harmonic transition-state theory on RPBE//rev-vdW-DF2 gives the reaction Ru(tmm)(CO)3* → Ru(tmm)(CO)2* + CO* on Ru(0001) precovered with 3.1 tmm per nm² (1.59 nm² cell, tmm: trimethylenemethane) (remark: getting through the layer probably has a higher barrier; may be too fast, as any rise to the separated fragments isn't counted) a log10 of the reactive sticking probability at 300 °C, assuming no blocking by the layer of -42.4.
harmonic transition-state theory on optB88-vdW//rev-vdW-DF2 gives *HCOOH → *CHOH + *O on Mo(110) predosed with oxygen to 10.7 atoms nm⁻² (slab cell with a surface area of 1.12 nm²) (remark: the same calculation in rev-vdW-DF2 missed its lab check on clean surfaces' barriers; the layer has a lower arrangement that the search missed; the barrier may be far too high, as the path may not begin at the reactant's lowest pose; counts from the reactant's rearranged layer; the top may be too high, as its layer is in a higher form than the reactant's; any barrier to entering the layer is left out) a log10 of the reactive sticking probability at 300 °C, assuming no blocking by the layer of -5.0.
harmonic transition-state theory on rev-vdW-DF2 gives the elementary step *N₂H₄ → 2 *NH₂ on Rh(111) in the presence of 3.0 preadsorbed CH₂CHCH₂ species per nm² (slab cell with a surface area of 1.01 nm²) (remark: this method missed its lab check on clean surfaces' barriers; any barrier to entering the layer is left out) a log10 of the reactive sticking probability at 300 °C, assuming no blocking by the layer of 0.0.
harmonic transition-state theory on rev-vdW-DF2 predicts that the reaction AlH2Cl* → AlHCl* + H* on Ir(111) (remark: this method missed its lab check on barriers) has a log10 of the reactive sticking probability at 300 °C of 0.0.